When an O atom (bonded to 3 Ga; 3.13 Å from the defect) at interstitial H (charge -1; as H on metal; nearest metals Zn at 1.8 Å, In at 1.9 Å, Zn at 2.8 Å, Ga at 3.0 Å and Zn at 3.2 Å) in amorphous indium gallium zinc oxide with an atomic ratio of In:Ga:Zn = 1:2:1 is calculated with r²SCAN (remark: not checked against measurements; a learned potential made the glass; usually not the lowest form at this charge; includes a lasting rearrangement of the glass; without the cell's charged background, about 0.2 eV higher per unit of positive charge; with the core hole its sign may differ), the O 1s XPS binding energy shift (initial-state approximation) referenced to the mean of all O sites in the defect-free film is 0.28 eV and the O 1s binding energy shift without final-state effects, relative to the same atom in the absence of the defect is -0.05 eV.
When an O atom (bonded to 3 In; 3.06 Å from the defect) at an O vacancy holding one H (charge -1; as H on metal; the missing O was bonded to 4 In; nearest metals In at 2.2 Å, In at 2.2 Å, In at 2.2 Å, In at 2.3 Å and In at 3.6 Å) in amorphous indium gallium zinc oxide with an atomic ratio of In:Ga:Zn = 10:1:1 is calculated with r²SCAN (remark: not checked against measurements; a learned potential made the glass; it may ionize in a larger cell; metals trap two of the electrons, and in HSE06 such forms are almost never as stable as charge +1; without the cell's charged background, about 0.2 eV higher per unit of positive charge; with the core hole its sign may differ), the O 1s XPS binding energy shift (initial-state approximation) referenced to the mean of all O sites in the defect-free film is -0.24 eV and the O 1s binding energy shift without final-state effects, relative to the same atom in the absence of the defect is -0.09 eV.
We ran r²SCAN on an O atom (bonded to 3 Ga; 2.96 Å from the defect) at an O vacancy holding two H (charge 0; as two H on metals; the missing O was bonded to 1 In and 2 Ga; nearest metals Ga at 1.9 Å, Ga at 2.0 Å, In at 2.2 Å, In at 3.2 Å and Ga at 3.2 Å) in a-In-Ga-O (cation ratio In:Ga = 1:1) (remark: not checked against measurements; a learned potential made the glass; with the core hole its sign may differ) and found that its O 1s XPS binding energy shift (initial-state approximation) referenced to the mean of all O sites in the defect-free film is 0.42 eV and its O 1s binding energy shift without final-state effects, relative to the same atom in the absence of the defect is -0.05 eV.
When an O atom (bonded to 4 Zn; 3.38 Å from the defect) at an O vacancy holding one H (charge +1; as H on metal; the missing O was bonded to 2 In and 2 Zn; nearest metals Zn at 2.0 Å, In at 2.3 Å, Zn at 2.4 Å, In at 2.5 Å and Zn at 2.9 Å) in amorphous indium gallium zinc oxide with an atomic ratio of In:Ga:Zn = 5:1:6 is calculated with r²SCAN (remark: not checked against measurements; a learned potential made the glass; without the cell's charged background, about 0.2 eV higher per unit of positive charge; with the core hole its sign may differ), the O 1s XPS binding energy shift (initial-state approximation) referenced to the mean of all O sites in the defect-free film is 0.05 eV and the O 1s binding energy shift without final-state effects, relative to the same atom in the absence of the defect is 0.15 eV.
We ran r²SCAN on an O atom (bonded to 1 Ga and 2 Zn; 2.64 Å from the defect) at an O vacancy holding two H (charge 0; as two H on metals; the missing O was bonded to 3 In and 1 Zn; nearest metals In at 2.1 Å, Zn at 2.3 Å, In at 2.5 Å, In at 2.6 Å and Zn at 3.4 Å) in amorphous indium gallium zinc oxide with an atomic ratio of In:Ga:Zn = 1:1:2 (remark: not checked against measurements; a learned potential made the glass; includes a lasting rearrangement of the glass; with the core hole its sign may differ) and found that its O 1s XPS binding energy shift (initial-state approximation) referenced to the mean of all O sites in the defect-free film is 0.17 eV and its O 1s binding energy shift without final-state effects, relative to the same atom in the absence of the defect is -0.11 eV.
When an O atom (bonded to 1 In and 2 Ga; to 2 In and 1 Ga without the defect; 2.50 Å from the defect) at an O vacancy holding two H (charge 0; as two H on metals; the missing O was bonded to 1 In and 2 Ga; nearest metals Ga at 1.9 Å, In at 2.4 Å, In at 3.1 Å, Ga at 3.3 Å and Ga at 3.4 Å) in a-In-Ga-O (cation ratio In:Ga = 1:2) is calculated with r²SCAN (remark: not checked against measurements; a learned potential made the glass; includes a lasting rearrangement of the glass; with the core hole its sign may differ), the O 1s XPS binding energy shift (initial-state approximation) referenced to the mean of all O sites in the defect-free film is -0.58 eV and the O 1s binding energy shift without final-state effects, relative to the same atom in the absence of the defect is 0.02 eV.
When an O atom (neighbours Ga at 1.84 Å (which has 4 O), Ga at 1.87 Å (4 O), Zn at 1.97 Å (4 O)) in amorphous InGaZnO4 (cooled at 3 K/ps) (defect-free, quenched sample 4) is calculated with r²SCAN (remark: not checked against measurements; a learned potential made the glass), the O 1s XPS binding energy shift (initial-state approximation) referenced to the mean of all O sites in the defect-free film is 0.45 eV.
When an O atom (of a hydroxyl; neighbours Ga at 1.94 Å (which has 5 O), Ga at 2.01 Å (5 O); H at 0.983 Å; 0.98 Å from the defect) at interstitial H (charge +1; as a hydroxyl; nearest metals Ga at 2.4 Å, Ga at 2.5 Å, Zn at 2.8 Å, Zn at 2.9 Å and Zn at 3.3 Å) in a-Ga-Zn-O (cation ratio Ga:Zn = 2:1) is calculated with r²SCAN (remark: not checked against measurements; a learned potential made the glass; includes a lasting rearrangement of the glass; without the cell's charged background, about 0.2 eV higher per unit of positive charge; with the core hole its sign may differ), the O 1s XPS binding energy shift (initial-state approximation) referenced to the mean of all O sites in the defect-free film is 0.58 eV and the O 1s binding energy shift without final-state effects, relative to the same atom in the absence of the defect is 1.08 eV.